Computed values

Calculations on tetragonal TaAgZnIn (space group P4mm, tetragonal) with DFT (PBEsol) yield a density of states N(E) averaged over approximately E_F ± 0.2 eV of 0.309 states/eV per atom, an average Fermi velocity of 5.657 10⁵ m/s, an isotropic shear modulus μ (Hill approximation) of 46.75 GPa, an E_Hill of 125.3 GPa, an elastic stiffness constant C11 of 220.9 GPa and an elastic stiffness constant C12 of 74.75 GPa.
With HSE06 hybrid DFT, we obtain for orthorhombic HfV₃CN₂ (space group Imm2, orthorhombic) a density of states N(E) averaged over approximately E_F ± 0.2 eV of 0.468 states/eV per atom.
Calculations on orthorhombic Sn₃Si₆C (space group Imm2, orthorhombic) (at 2 GPa) with DFT (PBEsol) yield a density of states N(E) averaged over approximately E_F ± 0.2 eV of 0.137 states/eV per atom.
With PBEsol+SOC, we obtain for tetragonal Mo₂IrSi₃ (space group P4/mmm, tetragonal) a density of states N(E) averaged over approximately E_F ± 0.2 eV of 0.624 states/eV per atom.
With WC, we obtain for tetragonal MgLa₂Y (space group P4mm, tetragonal) (+0.8% biaxial strain in the (001) plane) a density of states N(E) averaged over approximately E_F ± 0.2 eV of 1.350 states/eV per atom and an average Fermi velocity of 2.724 10⁵ m/s.
With r2SCAN meta-GGA, we obtain for tetragonal TaZnAl₂ (space group I4̄m2, tetragonal) (on the lattice of WZnAl2) a density of states N(E) averaged over approximately E_F ± 0.2 eV of 0.320 states/eV per atom, an average Fermi velocity of 5.848 10⁵ m/s, an unscreened plasma energy averaged over polarisation directions of 4.597 eV, an unscreened plasma energy in the basal plane of 4.568 eV, a Drude plasma energy ħω_p along the c axis of 4.655 eV and a direction-averaged ρλ of 14.85 10⁻¹⁶ Ω m².
With HSE12s, we obtain for Ga2Al2N3P (space group P3m1) a density of states N(E) averaged over approximately E_F ± 0.2 eV of 0.022 states/eV per atom.
With HSEsol, we obtain for Pt2CuGa (space group Fm-3m) a density of states N(E) averaged over approximately E_F ± 0.2 eV of 0.384 states/eV per atom and an average Fermi velocity of 7.465 10⁵ m/s.
With DFT (PBEsol), we obtain for rhombohedral Ca₂Co₃Ag (space group R3̄m, rhombohedral) a density of states N(E) averaged over approximately E_F ± 0.2 eV of 0.789 states/eV per atom, a spin polarisation near the Fermi level of -50.26 %, an isotropic shear modulus μ (Hill approximation) of 42.28 GPa, an E_Hill of 110.0 GPa, an elastic stiffness constant C11 of 159.5 GPa and an elastic stiffness constant C12 of 77.31 GPa.
With AM05, we obtain for tetragonal Ta₃Zr₅ (space group P4/mmm, tetragonal) a density of states N(E) averaged over approximately E_F ± 0.2 eV of 1.654 states/eV per atom.
Calculations on cubic Ti₂NbPd (space group Fm3̄m, cubic) with WC+SOC yield a density of states N(E) averaged over approximately E_F ± 0.2 eV of 1.084 states/eV per atom and an average Fermi velocity of 2.637 10⁵ m/s.
With rev-vdW-DF2, we obtain for tetragonal SrPt₂B₂N (space group I4/mmm, tetragonal) (at 5 GPa) a density of states N(E) averaged over approximately E_F ± 0.2 eV of 0.253 states/eV per atom.